Simulation summary

amorphous SiO2 with 4.1×10¹⁴ OH/cm², reaction [CHO2]* + Mo(CO)6 → [CHO2]Mo(CO)5* + CO at a full inhibitor layer of HCOOH (bound by HCOOH + OH* → CHO2* + H2O; 4.1 per nm²), less one molecule per cell,, 1.45 nm² cell, gas at 10 Pa by transition-state theory on ωB97M-V//r2SCAN+rVV10 (remark: not checked against measurements; from a constrained structure, not a true saddle; one patch of a glass that a learned potential made; the slab has a lower form; with estimated vibrations) -> Arrhenius activation energy of the reaction from the adsorbed state (250 °C) 1.57 eV, log10 of the rate constant of the reaction from the adsorbed state in s⁻¹ (250 °C) -2.2, log10 of the reverse rate constant in s⁻¹ (250 °C) 6.0, log10 of the reaction probability per collision (250 °C) -10.5
otherwise H-terminated 4H-SiC(0001), reaction SiH2(g) → SiH2* (addition to dangling bonds; the Si atom bridges the two sites) at two neighbouring top atoms (bare Si and bare Si), 0.98 nm² cell by ωB97M-V//r2SCAN+rVV10 (remark: not checked against measurements; a structure isn't fully relaxed; its electronic state is in doubt) -> reaction energy (from the separated reactants to the product) -4.39 eV
cubic ruthenium monoaluminide (RuAl) (Pm-3m, cubic), free-standing wire, 1.52 nm across and running along [110],, 58 atoms per repeat, as Al29Ru29 by RPBE on rescaled r2SCAN geometries (remark: this method missed its lab check on elements' work functions) -> work function 4.22 eV
polar orthorhombic HfO2 (space group Pca2₁), stress-free, uniform polarization reversal with the polar and spacer layers swapping roles by DFT-LDA (remark: not checked against measurements) -> spontaneous polarization (half the charge switched along c) 56.9 μC/cm²
gas-phase DEA channel HfH3(SH) + e⁻ → HfH2(SH)⁻ (rearranged) + H by r2SCAN-D4//ωB97X-D3(BJ) (remark: not checked against measurements) -> thermochemical threshold energy at 0 K -0.11 eV
a-In–Ga–Zn–O with cation ratio In:Ga:Zn = 3:2:1, O atom (neighbours Ga at 1.82 Å (which has 3 O), Ga at 1.89 Å (4 O), In at 2.12 Å (6 O); 3.03 Å from the defect) at an O vacancy (charge +1; the missing O was bonded to 1 In and 2 Ga; nearest metals In at 2.1 Å, Ga at 2.2 Å, Ga at 2.4 Å, Ga at 3.2 Å and In at 3.8 Å) by DFT (r2SCAN) (remark: not checked against measurements; a learned potential made the glass; this form is never the stable one in HSE06) -> isotropic ¹⁷O hyperfine coupling -71.2 MHz, principal ¹⁷O hyperfine value (smallest in size) -60.3 MHz, principal ¹⁷O hyperfine value (middle in size) -60.4 MHz, principal ¹⁷O hyperfine value (largest in size) -92.8 MHz
P21/c-phase Hf0.5Zr0.5O2 with 12.5% of cation sites Al, 6.25% of cation sites Ge and 3.12% of O sites vacant to compensate charge, stress-free, one quasi-random Hf13Zr13Al4Ge2O62 cell by DFT (PBEsol) (remark: not checked against measurements) -> theoretical band gap (counting any defect levels) 3.3 eV
gas-phase reaction SiMe3(GeH3) → SiMe3 + GeH3 by ωB97M(2)//PBE0-D3(BJ) -> bond dissociation enthalpy at 298 K 319.7 kJ/mol
C2 on the Mo/Si-terminated (110) surface of tetragonal MoSi2 by rev-vdW-DF2 (remark: this method missed its lab check) -> formation energy (against CH4(g) and H2(g)) 3.11 eV
AlMe3 adsorbed on β-Si3N4(0001) with 6.0 F and 6.0 NH per nm², coverage 0.67 per nm², intact by r2SCAN+rVV10 (remark: at best metastable, as a reacted form is lower in r2SCAN+rVV10) -> deformation energy of the surface 0.06 eV, deformation energy of the adsorbate 0.08 eV, interaction energy of the deformed adsorbate and surface -0.87 eV, nonlocal dispersion term of the adsorption energy -0.31 eV
hydroxylated monoclinic ZrO2(001), with 7.5 bridging OH per nm², etch step *Zr + *OH + HCl(g) → *Zr-Cl + H2O(g) (HCl turning OH into H2O), 1.07 nm² cell by HSE06-D3(BJ)//r2SCAN+rVV10 (remark: not checked against measurements; a better way to the gas may need less) -> desorption energy of the gaseous product 1.07 eV
polar orthorhombic Hf0.5Zr0.5O2 (space group Pca2₁), clamped to the polar phase's (111) plane at -2% biaxial strain, in its own lowest orientation, one quasi-random Hf16Zr16O64 cell by r2SCAN+rVV10 (remark: not checked against measurements) -> shortest edge of the pseudocubic cell 5.013 Å, middle edge of the pseudocubic cell 5.025 Å, longest edge of the pseudocubic cell 5.202 Å
amorphous InGaZnO4 (cooled at 3 K/ps), O atom (bonded to 1 In and 2 Ga; 2.85 Å from the defect) at an O vacancy (charge 0; the missing O was bonded to 2 In, 1 Ga and 1 Zn; nearest metals Zn at 1.5 Å, In at 1.9 Å, Ga at 2.1 Å, In at 3.0 Å and Ga at 3.6 Å) by DFT (r2SCAN) (remark: such values missed their lab check; a learned potential made the glass; includes a lasting rearrangement of the glass) -> quadrupole coupling C_Q of ¹⁷O 4.31 MHz, field-gradient asymmetry η 0.32
tetragonal LuNi2Si2 (I4/mmm, tetragonal), r2SCAN structure by PBEsol + Boltzmann transport with a constant mean free path (remark: not checked against measurements) -> transverse orbital magnetoresistance Δρ/ρ (averaged over three axes, with field times mean free path at 100 T nm) 0.82 %, transverse orbital magnetoresistance Δρ/ρ (averaged over three axes, with field times mean free path at 1000 T nm) 24 %, longitudinal orbital magnetoresistance Δρ/ρ (averaged over three axes, with field times mean free path at 100 T nm) 0.42 %, longitudinal orbital magnetoresistance Δρ/ρ (averaged over three axes, with field times mean free path at 1000 T nm) 11 %
amorphous In-Ga-Zn oxide (In:Ga:Zn = 2:1:1), Ga atom (bonded to 4 O at 1.80 to 1.93 Å) (the higher in coupling of 2 such), defect-free, quenched sample 6 by LAK on r2SCAN geometries (remark: such values missed their lab check; a learned potential made the glass) -> quadrupole coupling C_Q of ⁷¹Ga 25.1 MHz
lanthanum-doped wurtzite Al0.67Sc0.33N (4.17% of cation sites), stress-free, one quasi-random Al30Sc16La2N48 cell, single domain by hybrid DFT (HSE06) (remark: not checked against measurements) -> elastic constant C11 289 GPa, elastic constant C12 143 GPa, elastic constant C13 127 GPa, elastic constant C33 205 GPa, elastic constant C44 95 GPa